{"compound": "cubic lanthanum sesquioxide", "system": "interstitial Al, μi = μi(pure element) for every species", "method": "rev-vdW-DF2 with HSE06 band edges", "remark": "a lower state may be missing; not checked against measurements", "formation energy with Fermi level in mid gap [eV]": -1.64, "most stable charge with Fermi level in mid gap [e]": 3}
{"compound": "ferroelectric lithium metaniobate", "system": "Ba substituting for Li, μi = μi(pure element) for every species", "method": "r2SCAN with HSE06 band edges", "remark": "not converged with the cell's size; not checked against measurements", "formation energy with Fermi level in mid gap [eV]": -0.27, "most stable charge with Fermi level in mid gap [e]": 1}